Simulation summary

L11 CoPt (R-3m), (11-20) surface, 8.0 Å film by DFT-PBEsol -> density of states within about 0.2 eV of the Fermi level 1.273 states/eV per atom, spin polarisation near the Fermi level -68.42 %, largest spin moment on one atom 2.017 μB
tetragonal Fe5Co4Ni(110) surface (P4/mmm), slab thickness = 7.9 Å by WC -> density of states within about 0.2 eV of the Fermi level 0.687 states/eV per atom, spin polarisation near the Fermi level -54.29 %, largest spin moment on one atom 3.000 μB
δ-HfN(001) surface, slab thickness = 20.4 Å by DFT-r2SCAN -> density of states within about 0.2 eV of the Fermi level 0.290 states/eV per atom
NiSi, (001) slab, with a thickness of about 9 Å by DFT-PBEsol -> density of states within about 0.2 eV of the Fermi level 0.331 states/eV per atom
orthorhombic Ag2CuSn(100) surface (Pmmn), slab thickness = 4.7 Å by DFT-PBEsol -> density of states within about 0.2 eV of the Fermi level 0.515 states/eV per atom
Pt2SeTe3 (Cm), (010) surface, 6.0 Å film by DFT-PBEsol -> density of states within about 0.2 eV of the Fermi level 0.446 states/eV per atom
trigonal Co2Ni(0001) surface (P-3m1), slab thickness = 12.0 Å by DFT-r2SCAN -> density of states within about 0.2 eV of the Fermi level 1.058 states/eV per atom, spin polarisation near the Fermi level -73.68 %, largest spin moment on one atom 1.954 μB
orthorhombic HfTiGe2(010) surface (Amm2), slab thickness = 7.7 Å by DFT (LDA) -> density of states within about 0.2 eV of the Fermi level 0.784 states/eV per atom
tetragonal CoAu (P4/mmm) by DFT-PBE -> density of states within about 0.2 eV of the Fermi level 1.180 states/eV per atom, mean Fermi velocity 3.007 10⁵ m/s, spin polarisation near the Fermi level -72.63 %, largest spin moment on one atom 1.810 μB
monoclinic MnFe5(100) surface (C2/m), slab thickness = 3.4 Å by WC -> density of states within about 0.2 eV of the Fermi level 1.406 states/eV per atom, spin polarisation near the Fermi level -0.28 %, largest spin moment on one atom 2.572 μB
monoclinic TiVSi4(001) surface (P2/c), slab thickness = 4.1 Å by r2SCAN+rVV10 -> density of states within about 0.2 eV of the Fermi level 0.638 states/eV per atom
tetragonal Nd2CuO4(100) surface (I4/mmm), slab thickness = 5.8 Å by DFT-PBEsol -> density of states within about 0.2 eV of the Fermi level 1.283 states/eV per atom, spin polarisation near the Fermi level 92.75 %, largest spin moment on one atom 2.760 μB